Calculations on hexagonal WS2(0001) covered by hexagonal Pd2Si(0001) with r2SCAN+rVV10 yield a shortest interatomic distance across the interface of 2.42 Å and an interface dipole of 0.178 eV. With r2SCAN+rVV10, we obtain for I4/mmm WSi2(001) on F-43m AlP(110) a shortest interatomic distance across the interface of 2.29 Å and an interface dipole of -0.219 eV. Calculations on tetragonal BaTiO3(110) covered by Heusler Co2FeSi(110) with r2SCAN+rVV10 yield a shortest interatomic distance across the interface of 1.88 Å and an interface dipole of 1.22 eV. With r2SCAN+rVV10, we obtain for Fm-3m Ag(100) on Cmce Ba2PdF6(100) a shortest interatomic distance across the interface of 2.41 Å and an interface dipole of -0.428 eV. Calculations on tetragonal AgInSe2(110) covered by hexagonal V2AlC(0001), coincidence cell 2 with r2SCAN+rVV10 yield a shortest interatomic distance across the interface of 2.39 Å and an interface dipole of 0.406 eV. Calculations on cubic Si(111) covered by hexagonal Na3P(0001), coincidence cell 2 with r2SCAN+rVV10 yield a shortest interatomic distance across the interface of 2.37 Å. With r2SCAN+rVV10, we obtain for P63/mmc Ru(0001) on Fm-3m MgSe(100), fit 2 a shortest interatomic distance across the interface of 2.65 Å and an interface dipole of 1.94 eV. With r2SCAN+rVV10, we obtain for orthorhombic MgB7(001) covered by fcc Au(111) a shortest interatomic distance across the interface of 2.14 Å and an interface dipole of 0.927 eV. With r2SCAN+rVV10, we obtain for orthorhombic CsPbBr3(010) covered by fcc Cu(111) a shortest interatomic distance across the interface of 2.55 Å and an interface dipole of 0.0182 eV. Calculations on zircon-type CaCrO4(100) covered by orthorhombic YSi(010) with r2SCAN+rVV10 yield a shortest interatomic distance across the interface of 2.17 Å and an interface dipole of -2.73 eV. With r2SCAN+rVV10, we obtain for Im-3m Ra(100) on P21/c La2SiO5(100) a shortest interatomic distance across the interface of 2.88 Å and an interface dipole of 1.23 eV. Calculations on tetragonal BaSrTi2O6(100) [perovskite (110)] covered by δ-NbN(100) with r2SCAN+rVV10 yield a shortest interatomic distance across the interface of 1.98 Å and an interface dipole of -0.641 eV. Calculations on monoclinic Al2O3(100) covered by hexagonal Zr(0001) with r2SCAN+rVV10 yield a shortest interatomic distance across the interface of 2.30 Å and an interface dipole of 1.46 eV. With r2SCAN+rVV10, we obtain for tetragonal PdSe(001) covered by fcc Au(100) a shortest interatomic distance across the interface of 2.57 Å and an interface dipole of -0.00587 eV. With r2SCAN+rVV10, we obtain for orthorhombic Rb2PtS2(011) covered by fluorite-type PtIn2(110) a shortest interatomic distance across the interface of 3.01 Å and an interface dipole of 2.09 eV. With r2SCAN+rVV10, we obtain for orthorhombic Si2N2O(100) covered by tetragonal TaO2(100), coincidence cell 2 a shortest interatomic distance across the interface of 1.68 Å. With r2SCAN+rVV10, we obtain for SiO2(110) (I-42d) covered by orthorhombic SrZnO2(100) a shortest interatomic distance across the interface of 1.61 Å. With r2SCAN+rVV10, we obtain for tetragonal AgAlSe2(101) covered by fcc Au(110) a shortest interatomic distance across the interface of 2.52 Å and an interface dipole of 0.00814 eV. With r2SCAN+rVV10, we obtain for rhombohedral RbTmO2(0001) covered by tetragonal YSi2(001) a shortest interatomic distance across the interface of 3.47 Å and an interface dipole of 3.13 eV. With r2SCAN+rVV10, we obtain for I4/mmm MoSi2(110) on P-3m1 Pr2O2S(0001) a shortest interatomic distance across the interface of 1.74 Å and an interface dipole of 1.33 eV. Calculations on Fm-3m ZrN(100) on P4/mmm K2PtCl4(111) with r2SCAN+rVV10 yield a shortest interatomic distance across the interface of 2.57 Å and an interface dipole of -1.67 eV. With r2SCAN+rVV10, we obtain for orthorhombic ScAlN2(010) [wurtzite (10-10)] covered by cubic HoTe(100) a shortest interatomic distance across the interface of 2.23 Å and an interface dipole of 1.64 eV. With r2SCAN+rVV10, we obtain for monoclinic Bi2Se3O10(110) covered by hexagonal Re(10-11) a shortest interatomic distance across the interface of 1.92 Å and an interface dipole of -0.0928 eV. With r2SCAN+rVV10, we obtain for P21/c MoO2(100) on C2/m Ca3V2O8(100), fit 2 a shortest interatomic distance across the interface of 1.99 Å and an interface dipole of 0.739 eV. Calculations on rhombohedral NaHoS2(0001) covered by hexagonal Ni3N(0001) with r2SCAN+rVV10 yield a shortest interatomic distance across the interface of 2.50 Å and an interface dipole of 2.29 eV. Calculations on P-3m1 Sb2Te(0001) on I4/mmm Bi2O2Te(101) with r2SCAN+rVV10 yield a shortest interatomic distance across the interface of 3.36 Å and an interface dipole of 0.486 eV. Calculations on hexagonal WS2(0001) covered by rhombohedral As(0001) with r2SCAN+rVV10 yield a shortest interatomic distance across the interface of 3.54 Å and an interface dipole of -0.0620 eV. With r2SCAN+rVV10, we obtain for α-SnWO4(010) covered by hexagonal TaS2(0001) a shortest interatomic distance across the interface of 3.08 Å and an interface dipole of 0.942 eV. Calculations on P4/mmm MnPt(110) on F-43m CdTe(110) with r2SCAN+rVV10 yield a shortest interatomic distance across the interface of 2.66 Å and an interface dipole of 0.411 eV. With r2SCAN+rVV10, we obtain for trigonal Sm2O2S(01-11) covered by fcc Ag(111), coincidence cell 2 a shortest interatomic distance across the interface of 2.33 Å and an interface dipole of 1.10 eV. With r2SCAN+rVV10, we obtain for orthorhombic Si2N2O(100) covered by fcc Al(111) a shortest interatomic distance across the interface of 1.90 Å. Calculations on R3m NiS(10-11) on C2/c CaGa4O7(100) with r2SCAN+rVV10 yield a shortest interatomic distance across the interface of 1.94 Å and an interface dipole of -0.505 eV.